Computed values

compound, symmetry, case, functional, remark, result
"OH- and NH-terminated β-Si3N4(0001) (6.0 OH/nm², 6.0 NH/nm²)", -, "reaction O-H* + Hf(MeCp)2Me2 → O-Hf(MeCp)2Me* + CH4 (Hf(MeCp)2Me2 = dimethylbis(methylcyclopentadienyl)hafnium), in-plane cell area 1.50 nm²", r2SCAN+rVV10, not checked against measurements; the slab has a lower form, "ΔE_rxn (separated reactants → adsorbed products) -2.54 eV; ΔE_rxn (separated reactants → separated products) -2.37 eV; ΔE, separated reactants → separated products, annealed surface -2.49 eV; desorption energy of the gaseous by-product 0.17 eV"
"SiO2 (amorphous, dried, strained exposed Si, 1.4 free OH/nm²)", -, "inhibitor layer of butanethiol (bound by BuSH → C4H9S* + H*, opening a bond of the surface), in-plane cell area 1.45 nm²", ωB97M-V//r2SCAN+rVV10, r2SCAN+rVV10 missed its lab check on layers' densities and losses; one more molecule would fit; one patch of a glass that a learned potential made; sensitive to the site; the slab has a lower form, "saturation coverage, until sites run out or further molecules gain over 1.3 eV less than the first 0.7 molecules per nm²"
bare (100) face of Si with tilted dimers in p(2×2) periodicity, -, "one impact of a neutral 25 eV Cl atom, normal incidence, aimed 0.1 Å from the topmost Si atom, impact parameters 0.10 Å to top-layer Si and 1.82 Å to Si lying 1.4 Å below the top, slab temperature 0 K", r2SCAN molecular dynamics, "one trajectory, not a mean", "maximum Cl penetration depth (measured from the highest target atom, negative above it) 0.72 angstrom; minimum projectile–Si separation during the impact 1.39 angstrom; peak recoil kinetic energy of any single Si atom in the slab 25.57 eV"
Re, P63/mmc, He interstitial at the (0001) I2 stacking fault, r2SCAN meta-GGA, -, "Q_Bader(He), lowest-energy fault site -0.12 e; nearest-neighbor distance of He at the most stable fault site 1.998 angstrom; Q_Bader(He), far from the fault -0.14 e; distance between He and its closest neighboring atom, far from the fault 1.811 angstrom; V_rel (far from the fault) 5.5 Å3"